First-principles data

HSE06 on r²SCAN geometries predicts that an O atom (bonded to 2 Ga and 1 Zn; 3.02 Å from the defect) at interstitial H (charge -1; as H on metal; nearest metals Zn at 1.7 Å, In at 1.9 Å, Zn at 2.6 Å, Ga at 2.8 Å and Ga at 3.0 Å) in amorphous InGaZnO4 generated with a cooling rate of 270 K/ps (remark: such values missed their lab check; a learned potential made the glass; usually not the lowest form at this charge) has a quadrupole coupling C_Q of ¹⁷O of 5.28 MHz.